Computed values

- α-cristobalite SiO2(101) with 4.9 single silanols per nm², band of the torsion of OH bonded to Si (the 3rd highest in wavenumber of 3 such; one mode per cell) at the reacting site after the step O-H* + SiMe2(NMe2)2 → O-SiMe(NMe2)2* + CH4, 1.6 nm² cell: r²SCAN+rVV10 (remark: such values missed their lab check in r2SCAN+rVV10; the product may have lower forms; less sure, as it couples to atoms that were held) harmonic wavenumber 592 cm-1, harmonic wavenumber with D in place of H 429 cm-1
- hydroxylated m-HfO2(-111) (2.3 terminal OH and 2.3 μ-OH per nm²), band of the bend of OH bonded to two Hf (the higher in wavenumber of 2 such; one mode per cell) at the reacting site before the step O-H* + SiMe2(NMe2)2 → O-SiMe2(NMe2)* + HNMe2, supercell cross-section 1.3 nm²: rev-vdW-DF2 (remark: such values missed their lab check in r2SCAN+rVV10) harmonic wavenumber 1080 cm-1
- (001) face of silicon (2×1 structure, rest of the surface covered with H), band of the scissor of BH2 bonded to two Si (one mode per cell) at the reacting site after the step B2H6(g) → BH3* + BH3(g) (at the two atoms of one dimer (bare Si and bare Si)), supercell cross-section 2.4 nm²: rev-vdW-DF2 (remark: the product may have lower forms) harmonic wavenumber 1029 cm-1
- wurtzite gallium nitride in No. 186, N on the Ga site (N_{Ga}), charge +1, C3v symmetry, local vibrational mode: the 3rd highest of 5, mostly of atoms other than the defect's N, in a phonon gap: HSE06 at r²SCAN's lattice (remark: its lab check passed, but had no case like this) harmonic wavenumber 452 cm-1